cubic boron monoarsenide [F-43m], interstitial boron, at the defect's most favorable μ limit by r2SCAN with HSE06 band edges (remark: further charges may be stable) -> formation energy with Fermi level in mid gap 5.52 eV
NbS2/1L PbI2 by r2SCAN+rVV10 with HSE06 band edges (remark: this method failed a lab check: a barrier's change between two contacts, against spectra) -> electron barrier 1.79 eV
C14H17BF2N4 [P-1] by r2SCAN+rVV10 shifted to the HSE06 gap -> refractive index at 589 nm 1.11
beta-barium metaphosphate by DFT (r2SCAN) -> rms displacement at 298 K (O, a) 0.105 Å, rms displacement at 298 K (O, b) 0.109 Å, rms displacement at 298 K (O, c) 0.114 Å
In(101) on a β-gallia-type Al2O3(100) substrate by r2SCAN+rVV10 -> spacing 3.19 Å
MoFeAl2 [P4/mmm] by r2SCAN with spin–orbit coupling -> orbital moments (spins along c, Fe) 0.047 μB, orbital moments (spins along a, Mo) -0.006 μB, orbital moments (spins along a, Fe) 0.046 μB
Ag6Au2In [C2/c] by DFT (r2SCAN) -> field gradient Vzz (Au) -1.27 ×10²¹ V/m², field gradient's asymmetry (Au) 0.15, quadrupole coupling size (Au) 16.7 MHz, highest NQR line (Au) 8.40 MHz
Cs5BiMo4O16 [C2/c], bismuth-on-cesium antisite, Wyckoff 4e, x = 0, y = 0.06, z = 0.25 by r2SCAN with HSE06 band edges (remark: further charges may be stable) -> unpaired electrons (charge +3) 1
Ba4OCl6 [P63mc], electrons by HSE06 with spin–orbit coupling -> highest power factor over relaxation time (300 K) 4.9 ×10¹⁰ W/(m K² s)
SrCaSi(001) grown on PbClF(001) by r2SCAN+rVV10 with HSE06 band edges (remark: this method missed its lab check) -> conduction offset (film less substrate) 0.02 eV
TiVAu [P4/nmm], Mössbauer signal from 197Au nuclei by DFT (r2SCAN) -> quadrupole splitting (Au) -1.91 mm/s, field gradient Vzz (Au) -18.0 ×10²¹ V/m², field gradient's asymmetry (Au) 0.00
Sr2NiPdO5 [Cmc21] by r2SCAN+U -> mean field temperature 58 K, Curie Weiss temperature -63 K
Fe3Pt on ZnO(0001) by DFT (r2SCAN) -> interface energy 1.66 J/m²
SrSc2(SeO3)4 [P-1], scandium-on-strontium antisite by r2SCAN with HSE06 band edges -> zero phonon line (electron capture at charge 0) 2.82 eV, relaxation energy (electron capture at charge 0) 1.25 eV, mean phonon energy (electron capture at charge 0) 59 meV, classical barrier to nonradiative capture (electron capture at charge 0) 0.49 eV, emission peak if radiative (electron capture at charge 0) 1.57 eV, emission width at 300 K (electron capture at charge 0) 0.71 eV
TiMo2Se4S2 [P3m1], negative charge carriers (e⁻) by r2SCAN with spin–orbit coupling (remark: The undoped crystal's own electrons and holes change the coefficient by 10 μV/K or more up to 10²¹ per cm³ at 300 K, up to 10²¹ at 600 K and up to 10²¹ at 900 K, and the second set's often at heavier doping and lower temperature too. Those values, of which some even have their sign reversed, hang on the overlap, and on giving electrons and holes the same relaxation time. r2SCAN can close a real gap. HSE06 gives these bands a gap of 0.05 eV) -> highest power factor over relaxation time (300 K) 5.1 ×10¹⁰ W/(m K² s), highest power factor over relaxation time (600 K) 5.9 ×10¹⁰ W/(m K² s), highest power factor over relaxation time (900 K) 1.4 ×10¹⁰ W/(m K² s)
Sr2BiIrO6 [R-3] by DFT (r2SCAN) -> field gradient Vzz (Bi) -1.96 ×10²¹ V/m²